With r²SCAN ΔSCF on r²SCAN+rVV10 geometries, we obtain for an F atom (in F3S; bonded to S; F-S 1.55 Å; one of 2 alike) of reacted SF6 (split into F3S (on O) and 3 × F (on Mo)) on O-covered Mo(110) (0.50 ML, threefold sites, 2×1) (coverage 0.89 per nm²) (remark: its lab check passed, but had no case like this; other products may be lower) a core-level F 1s binding energy (from the Fermi level, calibrated to one measured line) of 687.35 eV. Calculations on gas-phase negative ion formation via e⁻ + IrH(PF₃)₂ → Ir(PF₃)₂⁻ + H with PBE0-D3(BJ)//ωB97X-D3(BJ) (remark: not checked against measurements) yield a thermochemical threshold energy at 0 K of 0.45 eV. With scalar-relativistic r²SCAN, we obtain for a single gas-phase pair of neutral H and Au atoms (lowest electronic state found, spin-unrestricted) an expectation value of S² (0.07 Å apart) of 0.00, an expectation value of S² (0.1 Å apart) of 0.00, an expectation value of S² (0.125 Å apart) of 0.00, an expectation value of S² (0.15 Å apart) of 0.00, an expectation value of S² (0.2 Å apart) of 0.00 and an expectation value of S² (0.25 Å apart) of 0.00. With scalar-relativistic MP2, we obtain for an isolated pair of neutral Mn and Ge atoms (lowest electronic state found, relative to the separate atoms) (remark: not checked against measurements) an interaction energy (0.25 Å apart) of 8485.6 eV, an interaction energy (0.3 Å apart) of 5515.5 eV, an interaction energy (0.35 Å apart) of 3798.2 eV, an interaction energy (0.4 Å apart) of 2605.1 eV, an interaction energy (0.7 Å apart) of 417.4 eV and an interaction energy (0.8 Å apart) of 259.1 eV. Calculations on the reaction O-H* + HfCl4 → O-HfCl3* + HCl (first ligand exchange) on hydroxylated monoclinic ZrO2(-111), with 2.3 terminal OH, 2.3 bridging OH and 2.3 H2O per nm² (1.33 nm² cell) with r²SCAN+rVV10 (remark: includes a rearrangement of the surface; other bonds change too) yield a zero-point correction to the adsorption energy before reaction of 0.03 eV. Calculations on Ir(C₂H₄)₂(acac)* on Ir(211) (acac: acetylacetonate) with RPBE//rev-vdW-DF2 (remark: the same calculation in rev-vdW-DF2 missed its lab check) yield an adsorption energy (negative if bound) of -0.46 eV and a formation energy (against Ir(s), CH4(g), H2O(g) and H2(g)) of 11.21 eV. Calculations on the removal of one surface atom as AgCl(g) on initially clean Ag(100) after adsorption of 6.0 Cl atoms per nm² (1.33 nm² cell) with RPBE//r²SCAN+rVV10 (remark: not checked against measurements; an upper bound) yield a removal energy (at the easiest site found, with any ligands taken from the surface) of 1.66 eV. Calculations on wurtzite GaN with Ca on 8.33% of the cation sites and Ti on 8.33% of the cation sites (stress-free, one quasi-random Ga40Ca4Ti4N48 cell, uniform polarization reversal through the layered hexagonal structure) with r2SCAN (remark: the same calculation in r2SCAN+rVV10 missed its lab check; real films switch at far lower fields) yield an intrinsic coercive field from the path's steepest slope (forward) of 33.8 MV/cm and an intrinsic coercive field from the path's steepest slope (backward) of 32.8 MV/cm. Calculations on the decomposition of adsorbed SiH₃OC(CF₃)(CHC(CF₃)(O)) to adsorbed hfac and SiH₃ on Cu(111) (hfac: hexafluoroacetylacetonate) with r²SCAN+rVV10//rev-vdW-DF2 (remark: not checked against measurements) yield a reaction energy (each species adsorbed separately) of 0.10 eV. Calculations on the gas-phase dissociative electron attachment e⁻ + Ge(OH)(dmamp) → Ge(dmamp)⁻ (rearranged) + OH (dmamp: 1-dimethylamino-2-methyl-2-propoxo) with ωB97M-V//ωB97X-D3(BJ) (remark: not checked against measurements) yield a thermochemical threshold energy at 0 K of 4.34 eV. With B3LYP-D4/C-PCM with 12 explicit outer waters, we obtain for the aqueous [Zn(CH₂N₅)(H₂O)₅]⁺ ion (octahedral, singlet, ligand bound by 1 ring N; ligand, in any protonation state: 5-aminotetrazolate) a mean bond length from Zn to the ligand's ring N of 2.093 Å, a mean bond length from Zn to water of 2.173 Å, a number of hydrogen bonds donated to the outer waters of 8 and a number of hydrogen bonds accepted from the outer waters of 6. Calculations on the reaction Ru(CH3)Cp(CO)2(g) + 6 NH3(g) → Ru(s) + 6 HCN(g) + 2 CO(g) + 10 H2(g) with rev-vdW-DF2 (remark: this method missed its lab check, putting depositions too far uphill) yield an electronic reaction energy of 14.22 eV, a reaction free energy with each gas at 1 bar (200 °C) of 4.81 eV, a reaction free energy with each gas at 1 bar (300 °C) of 3.34 eV and a reaction free energy with each gas at 1 bar (400 °C) of 1.86 eV. Calculations on phosphorus replacing oxygen in InGaZnO₄ (IGZO) in P2/m, monoclinic (Ga and Zn ordered in rows, charge 0, spin 1/2, on the O site with 2 Ga and 2 Zn at a mean 2.03 Å, about Cs symmetry, nucleus: P with 2 Ga at 2.21 Å and 2 Zn at 2.22 to 2.42 Å, part of the defect and with the most spin) with HSE06 (remark: this charge is never the stable one; the isotropic part lacks core polarization) yield a principal ³¹P hyperfine value (smallest in size) of -29.1 MHz, a principal ³¹P hyperfine value (middle in size) of -32.1 MHz and a principal ³¹P hyperfine value (largest in size) of 673 MHz. With HSE06, we obtain for a near-interface As dangling-bond trap with Al, Ga and In back bonds (one of each) for Al₂O₃ on As-terminated In₀.₅Ga₀.₅As(001) (1.1 Å into the In0.5Ga0.5As from interface 1, the upper As-terminated (001) face of In0.5Ga0.5As against Al2O3) (remark: one site in one model; this method failed its lab check on Si and SiC) an effective correlation energy U (charge 0) of 0.06 eV. Calculations on outward migration of oxygen at Rh(100) (the most weakly bound atom of an adsorbed layer of 10.4 O atoms/nm² (6 per cell), with the others left on the surface, from its most stable site up to 2.15 Å deep to that on the surface) with rev-vdW-DF2 + harmonic transition-state theory (remark: not checked against measurements; the layer reconstructs the surface, and other reconstructions may be lower) yield a log10 of the rate constant in s⁻¹ (200 °C) of 10.0, a log10 of the rate constant in s⁻¹ (300 °C) of 10.5 and a log10 of the rate constant in s⁻¹ (400 °C) of 10.8. Calculations on eta-TiNi3 in P63/mmc (r2SCAN structure) with PBEsol + Boltzmann transport with a constant mean free path (remark: the same calculation in r2SCAN missed its lab check; a component's sign depends on the scattering that is assumed) yield an ordinary weak-field Hall coefficient at 295 K (negative if electron-like) (field along a) of -5.73 ×10⁻¹⁰ m³/C, an ordinary weak-field Hall coefficient at 295 K (negative if electron-like) (field along c) of 24.0 ×10⁻¹⁰ m³/C and an ordinary weak-field Hall coefficient at 295 K (negative if electron-like) (averaged over directions) of 4.18 ×10⁻¹⁰ m³/C.